Computed values

* LaLuO3(11-20) slab (P3m1, #156), 7.5-Å-thick slab: HSE06@PBE theoretical energy band gap 4.34 eV [observed: bulk LaLuO3 (perovskite, Pnma): optical gap = 5.6 eV]
* NiFe (Cccm), (001) surface, 6.2 Å film: DFT (PBE) theoretical energy band gap 0.00 eV